Calculated properties

compound	symmetry	case	method	result	experiment
AlGe₈Sb	Imm2	-	DFT-HSE06	calculated minimum direct band gap 0.75 eV	-
As₂SeTe₂	P2₁/c	-	DFT-HSE06	calculated minimum direct band gap 1.42 eV	-
Lu₃NaO₉Si₂	P2₁/c	-	DFT-HSE06	calculated minimum direct band gap 5.76 eV	-
O₄TiV₂	Fd3̄m	-	r2SCAN+U	calculated minimum direct band gap 1.38 eV	-
Cs₆GaSb₄Tl	Cm	-	DFT-r2SCAN	calculated minimum direct band gap 1.01 eV	-
ordered Mg₀.₅Zn₀.₅S	P3m1	-	DFT-HSE06	calculated minimum direct band gap 3.27 eV; mass density 3.28 g/cm^3; E_hull (compound itself excluded from the hull) 96 meV per atom	-
rubidium chloride	P6₃/mmc	-	DFT-HSE06	calculated minimum direct band gap 5.87 eV	RbCl (rocksalt, Fm-3m): band gap 8.2 eV (80 K, direct, Γ15(3/2)-Γ1 interband threshold, optical absorption)
Ga₂Se₂Te₂Zn	C2	-	DFT-HSE06	calculated minimum direct band gap 1.88 eV	-
AlSi4C4N	Pmn21	no spin	r2SCAN+rVV10	calculated minimum direct band gap 1.76 eV	-
RuSi2Se2	P21/c	-	DFT-HSE06	calculated minimum direct band gap 1.55 eV	-
Ba₂Bi₆O₈Se₃	P4̄m2	-	BEEF-vdW	calculated minimum direct band gap 1.02 eV	-
CdPb₂S₃	P3̄m1	-	DFT-HSE06	calculated minimum direct band gap 1.33 eV	-